Simulation summary

Crystal	Symmetry	Case	Functional	Remark	Result
wurtzite aluminum nitride	-	B_Al–Li_Al pair, charge -1, spin 1/2, about C1 symmetry, nucleus: Al with 4 N at 1.86 to 1.96 Å, 1.96 Å from the atom with the most spin	HSE06 hybrid DFT	-	²⁷Al nuclear quadrupole coupling constant (NQCC) 6.95 MHz; EFG asymmetry parameter η 0.61; atomic spin population (Voronoi partitioning) 0.001 electrons; integrated s spin density inside the atomic PAW sphere -0.003 electrons; p-orbital spin population in the atom's PAW sphere -0.005 electrons; atomic d spin population ρd (PAW sphere) 0.003 electrons
α-Al2O3	R-3c	Si on Al's site next to interstitial O, charge 0, spin 1/2, about C1 symmetry, nucleus: Al with 6 O at 1.83 to 2.06 Å, 2.31 Å from the atom with the most spin	r2SCAN on HSE06 geometries	this charge is never the stable one	²⁷Al nuclear quadrupole coupling constant (NQCC) 4.50 MHz; atomic spin population (Voronoi partitioning) -0.007 electrons